DFT results

When SrAg4Si2 (Cmmm) is calculated with r2SCAN, the G is 35.7 GPa, the E is 93.5 GPa, the transverse contraction ratio is 0.31, the mass per unit volume is 7.04 g/cc, the K is 81.4 GPa and the universal elastic anisotropy index is 0.82. When GdYS3 (Pnma) is calculated with r2SCAN, the me*[010] is 0.39 m0, the me*[001] is 0.45 m0 and the electron m* (∥ a) is 0.48 m0.